DFT results

With r²SCAN+rVV10, we obtain for the ligand transfer F* + WCl6 → Cl* + WFCl5, which hands Cl to a top Si atom (originally bonded to 3 O and 1 F) on α-cristobalite SiO2(101) with an F coverage of 4.9 nm⁻² (1.63 nm² cell) a Cl-Si separation at the saddle point (bond formed in the reaction) of 2.39 Å, a W-F separation at the saddle point (bond formed in the reaction) of 2.37 Å, a tungsten-chlorine distance in the transition-state geometry, for the bond that breaks of 2.57 Å, a fluorine-silicon distance in the transition-state geometry, for the bond that breaks of 1.70 Å and a minimum possible magnitude of the TS imaginary frequency of 15 cm^-1.